Calculated properties

| Formula | Space group | Case | Theory | Remark | Ionization energy [eV] |
|---|---|---|---|---|---|
| (112̄0) Hg3 S2 Se1 surface | P3m1 | 4.2 Å thick | r2SCAN+D4 | - | 5.6 |
| (010) As2 Cs1 In1 Mg1 surface | C2/m | 4.4 Å thick | N12-SX | - | 4.2 |
| B1 Rb1 S2 | - | thin film exposing the (112̄0) face, slab thickness of about 8 Å | r²SCAN | - | 4.2 |
| (110) Al2 Si1 Te1 surface | I4̄2d | 6.3 Å thick | HISS | - | 5.6 |
| (101) N2 O1 Zr2 surface | I4/mmm | 7.5 Å thick | HSE | - | 5.6 |
| (010) Ga2 O3 surface | Pbcn | 7.5 Å thick | HSE | - | 7.6 |
| Mo3 S5 Te1 | - | ultrathin sheet | r2SCAN-L | doubtful | 5.3 |
| BaAuBiSe3 | P21/m | (001) surface, 9.1 Å film | WC | - | 5.0 |
| RhPCl2 | - | sheet | MS1 | doubtful | 7.2 |
| (100) F4 Tl2 Zn1 surface | I4/mmm | 8.2 Å thick | EV93 | - | 5.8 |
| (010) Ag1 La1 S1 Sr1 Te2 surface | Cmcm | 14.4 Å thick | BEEF-vdW | - | 4.1 |
| HfSSe | - | sheet | r²SCAN | - | 6.2 |